Calculated properties

crystal; space group; method; calculated band gap [eV]
Y6CoIn2; Imm2, orthorhombic; r2SCAN; 0.0